- amorphous InGaZnO4 (cooled at 3 K/ps), Ga atom (bonded to 5 O; 3.41 Å from the defect) at an O vacancy holding two H (charge 0; as two H on metals; the missing O was bonded to 1 In, 1 Ga and 1 Zn; nearest metals Zn at 2.1 Å, In at 2.1 Å, Zn at 2.7 Å, Ga at 3.0 Å and Ga at 3.1 Å): r²SCAN (remark: not checked against measurements; a learned potential made the glass; with the core hole its sign may differ) initial-state Ga 1s binding-energy shift (relative to its element's mean in the defect-free film) 0.20 eV, initial-state Ga 1s binding-energy shift (relative to the same atom without the defect) 0.12 eV
- amorphous Ga2O3 (a-Ga2O3), Ga atom (bonded to 5 O; 3.42 Å from the defect) at an O vacancy holding one H (charge -1; as H on metal; the missing O was bonded to 3 Ga; nearest metals Ga at 1.6 Å, Ga at 1.6 Å, Ga at 2.1 Å, Ga at 3.3 Å and Ga at 3.4 Å): r²SCAN (remark: not checked against measurements; a learned potential made the glass; metals trap two of the electrons, and in HSE06 such forms are almost never as stable as charge +1; without the cell's charged background, about 0.2 eV higher per unit of positive charge; with the core hole its sign may differ) initial-state Ga 1s binding-energy shift (relative to its element's mean in the defect-free film) -0.20 eV, initial-state Ga 1s binding-energy shift (relative to the same atom without the defect) -0.03 eV
- amorphous InGaZnO_x (In/Ga/Zn molar ratio 2/1/1), Ga atom (with a share of the trapped electrons; neighbours O at 1.88, 1.92 and 1.99 Å; nearest metal Zn at 2.55 Å; 1.58 Å from the defect) at an O vacancy holding one H (charge -1; as H on metal; the missing O was bonded to 1 Ga and 2 Zn; nearest metals Zn at 1.6 Å, Ga at 1.6 Å, Zn at 2.2 Å, Zn at 2.6 Å and In at 3.3 Å): r²SCAN (remark: not checked against measurements; a learned potential made the glass; the structure isn't a minimum in HSE06; it may ionize in a larger cell; metals trap two of the electrons, and in HSE06 such forms are almost never as stable as charge +1; without the cell's charged background, about 0.2 eV higher per unit of positive charge; with the core hole its sign may differ) initial-state Ga 1s binding-energy shift (relative to its element's mean in the defect-free film) -0.09 eV, initial-state Ga 1s binding-energy shift (relative to the same atom without the defect) -0.04 eV
- amorphous Ga-Zn oxide (Ga:Zn = 1:5), Ga atom (bonded to 4 O; 3.98 Å from the defect) at an O vacancy holding one H (charge -1; as H on metal; the missing O was bonded to 1 Ga and 3 Zn; nearest metals Zn at 1.4 Å, Zn at 1.9 Å, Zn at 2.0 Å, Ga at 2.3 Å and Zn at 3.3 Å): r²SCAN (remark: not checked against measurements; a learned potential made the glass; it may ionize in a larger cell; metals trap two of the electrons, and in HSE06 such forms are almost never as stable as charge +1; without the cell's charged background, about 0.2 eV higher per unit of positive charge; with the core hole its sign may differ) initial-state Ga 1s binding-energy shift (relative to its element's mean in the defect-free film) -0.09 eV, initial-state Ga 1s binding-energy shift (relative to the same atom without the defect) 0.04 eV
- amorphous InGaZnO_x (In/Ga/Zn molar ratio 2/2/1), Ga atom (bonded to 4 O; 2.32 Å from the defect) at interstitial H (charge +1; as a hydroxyl; nearest metals Ga at 2.3 Å, Ga at 2.5 Å, Ga at 2.6 Å, In at 2.7 Å and In at 3.5 Å): r²SCAN (remark: not checked against measurements; a learned potential made the glass; includes a lasting rearrangement of the glass; without the cell's charged background, about 0.2 eV higher per unit of positive charge; with the core hole its sign may differ) initial-state Ga 1s binding-energy shift (relative to its element's mean in the defect-free film) -0.06 eV, initial-state Ga 1s binding-energy shift (relative to the same atom without the defect) 0.14 eV
- amorphous InGaZnO_x (In/Ga/Zn molar ratio 5/1/3), Ga atom (bonded to 4 O; 3.49 Å from the defect) at an O vacancy (charge +2; the missing O was bonded to 1 Ga and 2 Zn; nearest metals Zn at 2.4 Å, Zn at 2.5 Å, Ga at 2.7 Å, In at 2.9 Å and Ga at 3.4 Å): r²SCAN (remark: not checked against measurements; a learned potential made the glass; without the cell's charged background, about 0.2 eV higher per unit of positive charge; with the core hole its sign may differ) initial-state Ga 1s binding-energy shift (relative to its element's mean in the defect-free film) 0.17 eV, initial-state Ga 1s binding-energy shift (relative to the same atom without the defect) 0.36 eV
- amorphous InGaZnO_x (In/Ga/Zn molar ratio 1/2/1), Ga atom (bonded to 5 O; 3.75 Å from the defect) at an O vacancy (charge 0; the missing O was bonded to 1 In and 2 Ga; nearest metals In at 1.6 Å, Ga at 1.7 Å, Ga at 2.1 Å, Ga at 3.5 Å and Ga at 3.7 Å): r²SCAN (remark: not checked against measurements; a learned potential made the glass; with the core hole its sign may differ) initial-state Ga 1s binding-energy shift (relative to its element's mean in the defect-free film) -0.27 eV, initial-state Ga 1s binding-energy shift (relative to the same atom without the defect) 0.03 eV
- amorphous In-Ga-Zn oxide (In:Ga:Zn = 1:4:1), Ga atom (bonded to 5 O; to 6 O without the defect; 2.36 Å from the defect) at interstitial H (charge -1; as a hydroxyl; nearest metals Ga at 2.4 Å, Ga at 2.5 Å, Ga at 2.9 Å, In at 3.1 Å and Ga at 3.3 Å): r²SCAN (remark: not checked against measurements; a learned potential made the glass; metals trap two of the electrons, and in HSE06 such forms are almost never as stable as charge +1; without the cell's charged background, about 0.2 eV higher per unit of positive charge; with the core hole its sign may differ) initial-state Ga 1s binding-energy shift (relative to its element's mean in the defect-free film) -0.55 eV, initial-state Ga 1s binding-energy shift (relative to the same atom without the defect) -0.32 eV
- Ga-Zn-O in the amorphous phase (Ga:Zn at. ratio 1:2), Ga atom (bonded to 4 O; 3.35 Å from the defect) at interstitial H (charge -1; as a hydroxyl; nearest metals Ga at 2.4 Å, Zn at 2.5 Å, Zn at 2.5 Å, Zn at 2.6 Å and Zn at 3.0 Å): r²SCAN (remark: not checked against measurements; a learned potential made the glass; it may ionize in a larger cell; metals trap two of the electrons, and in HSE06 such forms are almost never as stable as charge +1; without the cell's charged background, about 0.2 eV higher per unit of positive charge; with the core hole its sign may differ) initial-state Ga 1s binding-energy shift (relative to its element's mean in the defect-free film) -0.07 eV, initial-state Ga 1s binding-energy shift (relative to the same atom without the defect) -0.13 eV
- amorphous InGaZnO_x (In/Ga/Zn molar ratio 1/1/4), Ga atom (bonded to 4 O; 3.96 Å from the defect) at an O vacancy holding one H (charge -1; as H on metal; the missing O was bonded to 1 Ga and 2 Zn; nearest metals Ga at 1.9 Å, Zn at 2.0 Å, Zn at 2.5 Å, Zn at 3.5 Å and Zn at 3.6 Å): r²SCAN (remark: not checked against measurements; a learned potential made the glass; metals trap two of the electrons, and in HSE06 such forms are almost never as stable as charge +1; includes a lasting rearrangement of the glass; without the cell's charged background, about 0.2 eV higher per unit of positive charge; with the core hole its sign may differ) initial-state Ga 1s binding-energy shift (relative to its element's mean in the defect-free film) -0.17 eV, initial-state Ga 1s binding-energy shift (relative to the same atom without the defect) 0.10 eV
- In-Ga-O in the amorphous phase (In:Ga at. ratio 1:1), Ga atom (bonded to 5 O; 3.00 Å from the defect) at an O vacancy (charge +2; the missing O was bonded to 2 In and 1 Ga; nearest metals In at 2.1 Å, In at 2.7 Å, Ga at 3.0 Å, Ga at 3.1 Å and Ga at 3.2 Å): r²SCAN (remark: not checked against measurements; a learned potential made the glass; includes a lasting rearrangement of the glass; without the cell's charged background, about 0.2 eV higher per unit of positive charge; with the core hole its sign may differ) initial-state Ga 1s binding-energy shift (relative to its element's mean in the defect-free film) -0.09 eV, initial-state Ga 1s binding-energy shift (relative to the same atom without the defect) 0.02 eV
- amorphous In-Ga oxide (In:Ga = 1:2), Ga atom (bonded to 5 O; 3.89 Å from the defect) at interstitial H (charge -1; as H on metal; nearest metals Ga at 1.5 Å, Ga at 2.2 Å, Ga at 2.8 Å, Ga at 3.1 Å and Ga at 3.7 Å): r²SCAN (remark: not checked against measurements; a learned potential made the glass; usually not the lowest form at this charge; includes a lasting rearrangement of the glass; without the cell's charged background, about 0.2 eV higher per unit of positive charge; with the core hole its sign may differ) initial-state Ga 1s binding-energy shift (relative to its element's mean in the defect-free film) -0.20 eV, initial-state Ga 1s binding-energy shift (relative to the same atom without the defect) -0.03 eV
- amorphous InGaZnO_x (In/Ga/Zn molar ratio 2/3/1), Ga atom (bonded to 4 O; to 5 O without the defect; 2.44 Å from the defect) at an O vacancy (charge +2; the missing O was bonded to 2 Ga and 1 Zn; nearest metals Zn at 1.6 Å, Ga at 2.4 Å, Ga at 2.7 Å, Zn at 3.5 Å and Ga at 3.5 Å): r²SCAN (remark: not checked against measurements; a learned potential made the glass; without the cell's charged background, about 0.2 eV higher per unit of positive charge; with the core hole its sign may differ) initial-state Ga 1s binding-energy shift (relative to its element's mean in the defect-free film) -0.34 eV, initial-state Ga 1s binding-energy shift (relative to the same atom without the defect) -0.23 eV
- amorphous InGaZnO_x (In/Ga/Zn molar ratio 1/1/2), Ga atom (bonded to 4 O; 3.42 Å from the defect) at an O vacancy (charge +2; the missing O was bonded to 2 In and 2 Zn; nearest metals Zn at 2.0 Å, In at 2.4 Å, In at 2.4 Å, Zn at 3.0 Å and Ga at 3.4 Å): r²SCAN (remark: not checked against measurements; a learned potential made the glass; includes a lasting rearrangement of the glass; without the cell's charged background, about 0.2 eV higher per unit of positive charge; with the core hole its sign may differ) initial-state Ga 1s binding-energy shift (relative to its element's mean in the defect-free film) -0.06 eV, initial-state Ga 1s binding-energy shift (relative to the same atom without the defect) 0.39 eV
- amorphous InGaZnO_x (In/Ga/Zn molar ratio 3/2/1), Ga atom (bonded to 4 O; 2.76 Å from the defect) at an O vacancy (charge +2; the missing O was bonded to 3 In and 1 Ga; nearest metals In at 2.1 Å, In at 2.5 Å, In at 2.5 Å, Ga at 2.8 Å and Ga at 3.7 Å): r²SCAN (remark: not checked against measurements; a learned potential made the glass; without the cell's charged background, about 0.2 eV higher per unit of positive charge; with the core hole its sign may differ) initial-state Ga 1s binding-energy shift (relative to its element's mean in the defect-free film) 0.06 eV, initial-state Ga 1s binding-energy shift (relative to the same atom without the defect) 0.08 eV
- amorphous InGaZnO_x (In/Ga/Zn molar ratio 3/1/1), Ga atom (bonded to 5 O; 3.78 Å from the defect) at an O vacancy holding one H (charge -1; as H on metal; the missing O was bonded to 3 In; nearest metals In at 1.8 Å, In at 2.0 Å, In at 2.5 Å, Zn at 2.6 Å and In at 3.6 Å): r²SCAN (remark: not checked against measurements; a learned potential made the glass; metals trap two of the electrons, and in HSE06 such forms are almost never as stable as charge +1; without the cell's charged background, about 0.2 eV higher per unit of positive charge; with the core hole its sign may differ) initial-state Ga 1s binding-energy shift (relative to its element's mean in the defect-free film) -0.36 eV, initial-state Ga 1s binding-energy shift (relative to the same atom without the defect) -0.12 eV
- amorphous InGaZnO_x (In/Ga/Zn molar ratio 2/1/3), Ga atom (bonded to 4 O; to 5 O without the defect; 2.52 Å from the defect) at an O vacancy (charge +2; the missing O was bonded to 1 In, 1 Ga and 2 Zn; nearest metals Zn at 2.1 Å, Zn at 2.2 Å, In at 2.4 Å, Ga at 2.5 Å and In at 3.0 Å): r²SCAN (remark: not checked against measurements; a learned potential made the glass; without the cell's charged background, about 0.2 eV higher per unit of positive charge; with the core hole its sign may differ) initial-state Ga 1s binding-energy shift (relative to its element's mean in the defect-free film) 0.30 eV, initial-state Ga 1s binding-energy shift (relative to the same atom without the defect) 0.26 eV
- Ga-Zn-O in the amorphous phase (Ga:Zn at. ratio 5:1), Ga atom (bonded to 4 O; 2.98 Å from the defect) at interstitial H (charge -1; as H on metal; nearest metals Ga at 1.5 Å, Ga at 1.8 Å, Ga at 3.0 Å, Ga at 3.1 Å and Ga at 3.2 Å): r²SCAN (remark: not checked against measurements; a learned potential made the glass; usually not the lowest form at this charge; without the cell's charged background, about 0.2 eV higher per unit of positive charge; with the core hole its sign may differ) initial-state Ga 1s binding-energy shift (relative to its element's mean in the defect-free film) -0.05 eV, initial-state Ga 1s binding-energy shift (relative to the same atom without the defect) -0.23 eV
- In-Ga-O in the amorphous phase (In:Ga at. ratio 2:1), Ga atom (bonded to 4 O; 2.44 Å from the defect) at interstitial H (charge -1; as a hydroxyl; nearest metals Ga at 2.4 Å, In at 2.4 Å, Ga at 2.4 Å, In at 2.7 Å and Ga at 2.7 Å): r²SCAN (remark: not checked against measurements; a learned potential made the glass; the structure isn't a minimum in HSE06; metals trap two of the electrons, and in HSE06 such forms are almost never as stable as charge +1; without the cell's charged background, about 0.2 eV higher per unit of positive charge; with the core hole its sign may differ) initial-state Ga 1s binding-energy shift (relative to its element's mean in the defect-free film) -0.01 eV, initial-state Ga 1s binding-energy shift (relative to the same atom without the defect) -0.09 eV
- amorphous InGaZnO_x (In/Ga/Zn molar ratio 1/3/2), Ga atom (bonded to 4 O; 3.85 Å from the defect) at an O vacancy holding two H (charge +2; as one H on metal and a hydroxyl; the missing O was bonded to 1 Ga and 3 Zn; nearest metals Ga at 1.7 Å, Zn at 2.1 Å, Zn at 2.2 Å, Zn at 2.7 Å and Ga at 3.0 Å): r²SCAN (remark: not checked against measurements; a learned potential made the glass; includes a lasting rearrangement of the glass; without the cell's charged background, about 0.2 eV higher per unit of positive charge; with the core hole its sign may differ) initial-state Ga 1s binding-energy shift (relative to its element's mean in the defect-free film) 0.22 eV, initial-state Ga 1s binding-energy shift (relative to the same atom without the defect) 0.11 eV
- amorphous Ga-Zn oxide (Ga:Zn = 1:1), Ga atom (bonded to 4 O; 3.60 Å from the defect) at an O vacancy holding two H (charge +2; as one H on metal and a hydroxyl; the missing O was bonded to 2 Ga and 1 Zn; nearest metals Ga at 1.7 Å, Ga at 2.1 Å, Zn at 2.2 Å, Zn at 3.3 Å and Zn at 3.5 Å): r²SCAN (remark: not checked against measurements; a learned potential made the glass; without the cell's charged background, about 0.2 eV higher per unit of positive charge; with the core hole its sign may differ) initial-state Ga 1s binding-energy shift (relative to its element's mean in the defect-free film) 0.26 eV, initial-state Ga 1s binding-energy shift (relative to the same atom without the defect) 0.16 eV
- amorphous InGaZnO_x (In/Ga/Zn molar ratio 10/1/1), Ga atom (bonded to 4 O; 3.64 Å from the defect) at an O vacancy holding one H (charge -1; as H on metal; the missing O was bonded to 3 In; nearest metals In at 2.1 Å, In at 2.1 Å, In at 3.1 Å, In at 3.6 Å and Ga at 3.7 Å): r²SCAN (remark: not checked against measurements; a learned potential made the glass; it may ionize in a larger cell; metals trap two of the electrons, and in HSE06 such forms are almost never as stable as charge +1; includes a lasting rearrangement of the glass; without the cell's charged background, about 0.2 eV higher per unit of positive charge; with the core hole its sign may differ) initial-state Ga 1s binding-energy shift (relative to its element's mean in the defect-free film) 0.18 eV, initial-state Ga 1s binding-energy shift (relative to the same atom without the defect) -0.13 eV
- amorphous In-Ga oxide (In:Ga = 3:1), Ga atom (neighbours O at 1.81, 1.85 and 1.86 Å; H at 1.64 Å; nearest metal In at 3.07 Å; 1.63 Å from the defect) at an O vacancy holding one H (charge -1; as H on metal; the missing O was bonded to 3 In and 1 Ga; nearest metals Ga at 1.6 Å, In at 2.3 Å, In at 2.6 Å, In at 3.0 Å and In at 3.6 Å): r²SCAN (remark: not checked against measurements; a learned potential made the glass; it may ionize in a larger cell; metals trap two of the electrons, and in HSE06 such forms are almost never as stable as charge +1; without the cell's charged background, about 0.2 eV higher per unit of positive charge; with the core hole its sign may differ) initial-state Ga 1s binding-energy shift (relative to its element's mean in the defect-free film) 0.27 eV, initial-state Ga 1s binding-energy shift (relative to the same atom without the defect) 0.23 eV